compound  symmetry  functional  result
monoclinic C8H8F4I2N2  P21/c, #14  r2SCAN+rVV10  mean atoms-in-molecules (AIM) charge on C 0.56 e; mean atoms-in-molecules (AIM) charge on H 0.06 e; mean atoms-in-molecules (AIM) charge on N -1.33 e; mean atoms-in-molecules (AIM) charge on I 0.21 e; mean atoms-in-molecules (AIM) charge on F -0.68 e
monoclinic Cl6In2Pu  P21/c, #14  r2SCAN+U  mean atoms-in-molecules (AIM) charge on In 0.84 e; mean atoms-in-molecules (AIM) charge on Pu 2.27 e; mean atoms-in-molecules (AIM) charge on Cl -0.66 e